Calculated properties

a film of cubic KBr(100) on cubic NaF(100) was studied in r²SCAN+rVV10, where its work of separation per unit area equals 0.224 J/m2, its shortest film–substrate distance equals 2.84 Å and its dipole potential step across the interface equals 0.157 eV.
Fm-3m KBr(100) on I4/mmm CaO2(001) was studied in r²SCAN+rVV10, where its work of separation per unit area equals 0.376 J/m2, its shortest film–substrate distance equals 3.09 Å and its dipole potential step across the interface equals -0.297 eV.
P4/nmm BiOBr(001) on P-3m1 Sm2O2Se(01-11) was studied in r²SCAN+rVV10 with HSE06 band edges (remark: 4f levels left out), where its VBO (film relative to the substrate) equals -2.79 eV and its CBO (film relative to the substrate) equals -2.97 eV.
a film of face-centered cubic Au(111) on orthorhombic PbCl2(001) was studied in r²SCAN+rVV10 (remark: this method failed a lab check: work of separation), where its work of separation per unit area equals 0.565 J/m2.
Within G₀W₀@HSE06, NH4NaLi2Lu3Be2F17 (R3, no. 146) (start: HSE06) is found to have a min. E_g^dir (G0W0, HSE06 start) of 11.82 eV and a minimum direct gap minus fundamental gap (G0W0 on HSE06) of 0.13 eV.
Within r²SCAN+rVV10, a film of cubic AlP(100) on cubic MgSe(100) is found to have a work of separation per unit area of 1.19 J/m2, a shortest film–substrate distance of 2.63 Å and a dipole potential step across the interface of 1.40 eV.
a Dy contact to GaP(110) was studied in r²SCAN with HSE06 band edges (remark: this method failed a lab check: a barrier's change between two contacts on one III–V crystal; this method failed a lab check: a barrier's change between two nitrides or other such compounds on Si or Ge; 4f levels left out), where its electron Schottky barrier equals 1.29 eV and its hole Schottky barrier equals 0.948 eV.
Within r²SCAN+rVV10 with HSE06 band edges, cubic GaP(111)A with a trigonal SiTe2(10-10) overlayer, coincidence cell 3 (remark: this method failed a lab check: a barrier's change between two metals on one substrate) is found to have an electron Schottky barrier of 0.663 eV and a hole Schottky barrier of 1.55 eV.